First-principles data

LDA gives the (110) surface of MgZrPdCu intermetallic [F4̄3m] (t_film = 13.6 Å) a workfunction of 3.99 eV. LDA gives Cu₄AlGa₂BS₈ [C2] (remark: doubtful: it includes the strain energy of another functional's geometry) an E_mix (ref. Cu₂AlGaS₄ and Cu₂GaBS₄, both I4̄) of 17.61 meV/atom. r2SCAN predicts that Pb substituting for Sn in Nb6IrSn [Pm-3] (1 in 4) has a substitution energy E_sub of 1.13 eV. HSE06 predicts that the (110) surface of PtAuAgZn intermetallic [P4mm] (t_film = 6.1 Å) has a density of electronic states g(E) within roughly 0.2 eV on either side of the Fermi level of 0.307 states/eV per atom. r2SCAN predicts that neutral C in an interstitial position in CuIn₄ intermetallic [C2/m] (30 atoms/cell) has a density of electronic states g(E) within roughly 0.4 eV on either side of the Fermi level of 0.358 states/eV per atom. vdW-DF2 predicts that a neutral Cl monovacancy in a sheet of LaH₂Cl (72 atoms/cell) (remark: doubtful) has an electron affinity χ of 4.17 eV. PBEsol predicts that the (101̄0) surface of Zr₂TiAl₃ intermetallic [P6₃/mmc] (t_film = 14.0 Å) has a γ_surf of 1.74 J/m². HSE12s gives the (101) surface of gold zinc germanide (Au₅Zn₄Ge) [P4/mmm] (t_film = 9.4 Å) (remark: doubtful: it includes the strain energy of another functional's geometry) a γ_surf of 1.02 J/m². MACE-MPA-0 (machine-learned potential) gives calcium zirconium oxide (Ca₂ZrO₄) [Pbam] a mean atomic volume of 13.7 Å3/atom. PBEsol predicts that a neutral Si vacancy (next to 2 C and 2 Ge) in SnSi7C2Ge6 [Imm2] (32-atom cell, from the pure elements) has a defect formation enthalpy ΔH_f of 0.17 eV. MS0 gives the (110) surface of TiTaCo₂ intermetallic [P4/mmm] (t_film = 8.0 Å) (remark: doubtful: it includes the strain energy of another functional's geometry) a γ_surf of 2.46 J/m². r2SCAN predicts that Sc substituting for Zn in ZnWO4 [P2/c] (1 in 4) has a calculated width of the largest electronic gap close to E_F of 3.321 eV and a calculated occupied-unoccupied gap of 0.104 eV.